Simulation summary

With HSEsol, we obtain for hexagonal BaNiCu in P-6m2 a calculated band gap of 0.00 eV.